DyBiTe3 (R3m) (elements: Bi and Dy) was studied in HSE06+D3, where its ΔE for the lowest-energy Bi↔Dy site swap equals 0.09 eV.